Calculated properties

α-cristobalite SiO2(101) with 4.9 single silanols per nm², C atom (in C3H9O4Si; bonded to 3 H and C) of the adsorbed product of the step O-SiHMe(OEt)* + O3 → O-SiH(OEt)(OOOMe)* (earlier: SiHMe(OEt)2 binds at O-H and loses OEt as EtOH), coverage 0.61 per nm²
functional: r²SCAN+rVV10
remark: the product may have lower forms
bond length d(C-H): 1.09 angstrom
C–C bond length: 1.51 angstrom
vertical position with respect to the top non-H surface atom prior to adsorption: 1.6 angstrom

NH2- and NH-covered beta-phase Si3N4(0001) (6.0 and 6.0 per nm², respectively), C atom (in a molecule with no bond to the surface; bonded to 3 H and C; one of 3 alike) of intact adsorbed dicobalt hexacarbonyl tert-butylacetylene, coverage 0.67 × 10¹⁴ cm⁻²
functional: r²SCAN+rVV10
bond length d(C-H): 1.09 angstrom
C–C bond length: 1.54 angstrom
vertical position with respect to the top non-H surface atom prior to adsorption: 3.6 angstrom

Si(100)-(2×1) slab with one OH at the same end of every dimer in a row and one H at the opposite end, C atom (in a molecule with no bond to the surface; bonded to H and 2 N) of intact adsorbed imidazole, coverage 0.85 × 10¹⁴ cm⁻²
functional: r²SCAN+rVV10
remark: the surface is metastable, as it has a lower form
bond length d(C-H): 1.08 angstrom
shortest C-N bond distance: 1.32 angstrom
C-N bond length (max): 1.35 angstrom
vertical position with respect to the top non-H surface atom prior to adsorption: 1.1 angstrom

bare Al(111), C atom (in C5H7O2; bonded to H and 2 C) of the adsorbed product of the step Cu(acac)2 → Cu(acac)* + acac*, coverage 0.91 per nm²
functional: r²SCAN+rVV10
remark: the product may have lower forms
bond length d(C-H): 1.08 angstrom
C–C bond length: 1.40 angstrom
vertical position with respect to the top non-H surface atom prior to adsorption: 3.7 angstrom